First-principles data

1. tetragonal YPt6Ga in P4/mmm, zinc incorporated on the gallium sublattice (Zn_Ga), 1 in every 4 substituted: r²SCAN+SOC (remark: doubtful: it includes the strain energy of another functional's geometry) substitution energy 0.3 eV
2. monoclinic CdZn5S6 in Cm, neutral zinc antisite on the cadmium site (Zn_Cd), 48-atom cell, μi = μi(pure element): DFT (r2SCAN) defect formation enthalpy ΔHf -0.4 eV